Simulation summary

According to B3LYP-D4/C-PCM with 12 explicit outer waters, [Cu(S₂O₃)(H₂O)₃]− in water (roughly seesaw, singlet, ligand bound by 1 S; ligand, in any protonation state: thiosulfate) has a d_av(Cu–S_ligand) of 2.216 Å, a mean copper–oxygen distance for inner-sphere water ligands of 2.268 Å, a number of solute–outer water hydrogen bonds with the solute as donor of 4 and a number of H-bonds accepted from outer-shell waters of 7.
According to B3LYP-D4/C-PCM with 12 explicit outer waters, aqueous [Cu(SO3)(H2O)2]⁻ (trigonal planar, singlet, ligand bound by 1 S; ligand, in any protonation state: sulfite) has a d_av(Cu–S_ligand) of 2.201 Å, a mean copper–oxygen distance for inner-sphere water ligands of 2.079 Å, a number of solute–outer water hydrogen bonds with the solute as donor of 2 and a number of H-bonds accepted from outer-shell waters of 7.